DFT (r2SCAN) predicts that Fe7Ni2 (#164) (remark: 47% if the elements aren't told apart) has a dominant facet family's share of the equilibrium crystal shape (ECS) area of 24 %. r²SCAN+rVV10 predicts that BiCu2SbS4 (Pmn21) has a theoretical density of 5.79 g/cm³ and a cohesive energy of 3.59 eV atom⁻¹. r²SCAN+U predicts that MnTi2O6 (#136) has a total magnetic moment per atom of 0.00 μB/atom. DFT (r2SCAN) predicts that the (100) surface plane of MgMo2Si2 (#127) has a γ_surf of 2.20 J m⁻².